Cu2Pt8Hf [C2/m] by r2SCAN → field gradient Vzz (Hf) -4.40 ×10²¹ V/m², field gradient's asymmetry (Hf) 0.74, quadrupole coupling size (Hf) 359 MHz, highest NQR line (Hf) 72.4 MHz
Ir3TiNa3S8 [R-3m], 193Ir Mössbauer parameters by r2SCAN → quadrupole splitting (Ir) -1.81 mm/s, field gradient Vzz (Ir) -11.7 ×10²¹ V/m², field gradient's asymmetry (Ir) 0.13